rhombohedral ZnCuPdLa (R3m) (-1.2% biaxial strain in the (11-20) plane) was studied in HISS, where its DOS within ~0.2 eV of E_F equals 0.455 states/eV per atom, its average v_F equals 6.252 10⁵ m/s, its E_strain equals 2.371 meV/atom and its avg. in-plane stress (+ = tension) equals -1.575 GPa.

orthorhombic Al2VTi2 (Amm2) was studied in MS-PBEl (remark: doubtful: it includes the strain energy of another functional's geometry), where its formation energy equals -0.25 eV atom⁻¹.

Within WC, tetragonal PtNaPO4 (I4/mcm) (remark: doubtful) is found to have a hole eff. mass (directional harmonic avg.) of 4.746 m0.

rhombohedral MoNbTaP3 (R3) was studied in DFT-PBEsol, where its volume per atom equals 15.0 Å³/atom.